DFT results

Pd<sub>3</sub>Pt<sub>5</sub>Se<sub>8</sub> [P1] was studied in LDA (remark: doubtful: it includes the strain energy of another functional's geometry), where its mixing energy relative to PdSe and PtSe in the P42/m structure equals -2.144 meV/atom.